amorphous InGaZnO4 with a low mass density of 5.53 g cm⁻³, Ga atom (bonded to 4 O; 2.94 Å from the defect) at interstitial H (charge -1; as a hydroxyl; nearest metals Zn at 2.4 Å, Zn at 2.4 Å, Ga at 2.5 Å, In at 2.9 Å and Ga at 2.9 Å) by r2SCAN (remark: such values missed their lab check; a learned potential made the glass; metals trap two of the electrons, and in HSE06 such forms are almost never as stable as charge +1; includes a lasting rearrangement of the glass) → quadrupole coupling C_Q of ⁷¹Ga -17.1 MHz, field-gradient asymmetry η 0.84